Computed values

- Ag2GaBSe4 (space group I-4): HSE06 ω of the strongest Raman line (ω > 50 cm⁻¹, HSE06) 181 1/cm, absolute Raman efficiency of the dominant line above 50 cm⁻¹ at the HSE06 level 1612.3 10⁻⁹ per cm and steradian, HSE06-calculated total Raman efficiency S_tot for shifts above 50 cm⁻¹ without LO lines 4368.9 10⁻⁹ per cm and steradian, area of the dominant Raman line normalised to that of the whole spectrum, from the HSE06 hybrid functional 37 %, highest Γ-point phonon frequency without LO–TO splitting (HSE06) 562 1/cm
- LiSnCl3 (space group R-3): r2SCAN+rVV10 EST (hole) 1.154 eV, energy of the self-trapped hole level above the valence band maximum 2.59 eV
- NaSn3P3 (space group Pmc21): r²SCAN heat of formation -0.22 eV per atom
- Ag2GeSe2S (space group Cmc21): HSE06 computed bandgap energy 1.07 eV
- In2AlN3 (space group Cmc2_1), substitutional Zn impurity at the In site (ZnIn): the study of a defect (r2SCAN, against HSE06's band edges, with one trapped carrier's self-interaction removed) E_f(defect) at EF = (EV + EC)/2 for the most favorable chemical potentials 1.52 eV
- BaCu3Sn4O12 (space group Im-3): r2SCAN+U cell volume per atom 11.6 Å^3/atom
- ordered SrSe0.25S0.75 (space group C2/m): r2SCAN+rVV10 heat of formation -2.46 eV per atom
- paraelectric SbSI: r2SCAN+rVV10 heat of formation -0.38 eV per atom; vs measured: SbSI (phase not stated): formation enthalpy -25.4 kcal/mol, or -0.367 eV/atom (vapour pressure measurement)